Computed values

Ag2SiS3 (P21/c), Pt substituting for Ag (4-fold site), 12.5% Pt by r²SCAN -> total spin moment ms of the cell 1 Bohr magnetons